## Al5As4Sb (Imm2), neutral As vacancy (site 1 of 2), 30-atom cell
DD-r2SCANH results
theoretical widest gap near the Fermi level: 0.356 eV
theoretical gap between filled and empty levels: 0.000 eV